{"formula": "ZnCdMg2Te4", "sg": "Cm", "xc": "GLLB-SC", "conduction-band effective mass [m_e]": 0.17}